Simulation summary

Compound; Case; Method; Remark; Thermochemical reaction threshold ΔE(0 K) [eV]
gas-phase dissociative ionization e⁻ + InMe2(nBu) → InMe(nBu) + CH3⁺ + 2 e⁻; -; CCSD(T)//ωB97X-D3(BJ); not checked against measurements; 12.54
gas-phase dissociative electron attachment e⁻ + Cu(acac)(thf) → Cu(thf) + acac⁻; acac: acetylacetonato, thf: tetrahydrofuran; r2SCAN-D4//ωB97X-D3(BJ); not checked against measurements; 1.31
gas-phase dissociative ionization e⁻ + Co(CO)2(NO)(py) → Co(CO)(NO)(py)⁺ + CO + 2 e⁻; py: pyridine; r2SCAN-D4//ωB97X-D3(BJ); not checked against measurements; 8.38
gas-phase dissociative ionization e⁻ + Mg(OH)(hfac) → Mg(hfac)⁺ + OH + 2 e⁻; hfac: hexafluoroacetylacetonato; ωB97M-V//ωB97X-D3(BJ); not checked against measurements; 11.52
gas-phase ion-pair formation e⁻ + MgCp(iPr) → Mg(iPr)⁺ + Cp⁻ + e⁻; -; CCSD(T)//ωB97X-D3(BJ); not checked against measurements; 8.13
gas-phase ion-pair formation e⁻ + Hf(iPr)(NMe2)3 → Hf(NMe2)3⁺ + iPr⁻ + e⁻; -; B2GP-PLYP-D3(BJ)//ωB97X-D3(BJ); not checked against measurements; 8.59
the gas-phase dissociative electron attachment e⁻ + SbMe2(NEtMe) → SbMe(NEtMe) + CH3⁻; -; r2SCAN-D4//ωB97X-D3(BJ); not checked against measurements; 2.32
gas-phase dissociative ionization e⁻ + Y(allyl)3 → Y(allyl)2⁺ + allyl + 2 e⁻; -; PBE0-D3(BJ)//ωB97X-D3(BJ); not checked against measurements; 8.07
gas-phase dissociative electron attachment e⁻ + GeF(hmds) → GeF⁻ + hmds; hmds: bis(trimethylsilyl)amido; ωB97M-V//ωB97X-D3(BJ); not checked against measurements; 3.13
the gas-phase ion-pair formation e⁻ + Co(NH2)(cod) → Co(cod)⁺ + NH2⁻ + e⁻; cod: 1,5-cyclooctadiene; B2GP-PLYP-D3(BJ)//ωB97X-D3(BJ); "not checked against measurements; spin-contaminated"; 7.23
the gas-phase dissociative electron attachment e⁻ + AlMe2(StBu) → AlMe2⁻ + StBu; -; CCSD(T)//ωB97X-D3(BJ); not checked against measurements; 3.04
the gas-phase dissociative electron attachment e⁻ + TeCl(OSiMe3) → TeCl⁻ + OSiMe3; -; ωB97M-V//ωB97X-D3(BJ); not checked against measurements; 0.49